Task: estimate the r2SCAN+rVV10 result for an O vacancy near the SiO2/4H-SiC interface on the polar basal-plane faces (2.6 Å into the amorphous SiO2 from interface 2, the C face, (000-1), of 4H-SiC against SiO2, total charge 0, reaction: Si-Si + H2O → Si-OH + H-Si) (remark: one path at one site in one model; the reactants have a lower arrangement; not checked against measurements).
Answer: EIS relative to neutral site + H2O(g) -0.29 eV